formula & symmetry & case & functional & calculated band gap Eg [eV] & expt. \\
\hline
TaRuAu & I4mm, No. 107 & - & N12 & 0.0 & - \\
Hg2Mg4SeTe5 & P3m1, No. 156 & uniaxial [11-20] strain of +1.6% & DFT-HSE06 & 0.7 & - \\
Ta3S2 & I4/mmm, No. 139 & - & DFT-PBEsol & 0.0 & - \\
In2AlAs3 & P-3m1, No. 164 & - & MS1 & 0.0 & - \\
Mg2CdZnSe4 & Cm, No. 8 & +1.6% equibiaxial strain in (001), other strain components zero & DFT-HSE06 & 2.5 & - \\
HgZn2S2Se & Imm2, No. 44 & - & TM & 0.7 & - \\
hexagonal BN & - & uniaxial [1-100] strain of +1.2% & DFT-HSE06 & 5.4 & unstrained BN (hexagonal, P63/mmc): band gap = 6.4 eV (approximate) \\
wurtzite CdS & P63mc & - & r2SCAN-L & 1.4 & band gap = 2.42 eV (wurtzite, at Γ) \\